DFT results

According to SCAN, Zn substituting for Fe in L12 Ni3Fe (Pm-3m) (12.5% Zn) has a density of states within about 0.4 eV of the Fermi level of 0.558 states/eV per atom, a spin polarisation near the Fermi level of -52.23 %, a net spin moment of the cell of 37.99 μB and a largest spin moment on one atom of 3.146 μB.

At the PET-OMat-S (machine-learned potential) level, a neutral Zn-site vacancy (VZn) in ZnMnNa2Sb2 (P-4m2) (relative to the pure elements, supercell of 24 atoms) shows a formation energy of 0.69 eV.

At the r²SCAN level, a Cu dopant on a Ni site (CuNi) in NiFeB2 (I-4m2) (with 25% copper) shows a density of states within about 0.4 eV of the Fermi level of 0.417 states/eV per atom, a spin polarisation near the Fermi level of -3.23 %, a net spin moment of the cell of 5.67 μB and a largest spin moment on one atom of 1.412 μB.

As measured, GeO2 (rutile, P42/mnm) has a band gap of 4.68 eV. According to RPBE, germanium(IV) oxide (GeO2) (P6422) has a theoretical band gap of 3.07 eV.